Calculated properties

## GeSiTi2 (P-6m2)
DFT-LDA results
mean Fermi velocity ⟨vF⟩: 2.955 10⁵ m/s

## L12 Al3Y
DFT-LDA results
remark: doubtful
mean Fermi velocity ⟨vF⟩: 8.113 10⁵ m/s